## an antiparallel bilayer of SnSe2 sliding from AbC AcB to AbC BaC stacking, at +4% biaxial strain, sites lettered from the bottom, anions in capitals
LDA results
remark: not checked against measurements
monolayer 2D elastic constant C11: 47.8 N/m
monolayer 2D elastic constant C12: 9.5 N/m

## R-type 2L-BN in a sliding-induced stacking transition from Ab Bc to Ab Ca, ε_xx = ε_yy = +1%, atomic planes listed from the bottom, A/B/C for anions and a/b/c for cations
LDA results
remark: not checked against measurements
monolayer 2D elastic constant C11: 280.6 N/m
monolayer 2D elastic constant C12: 58.6 N/m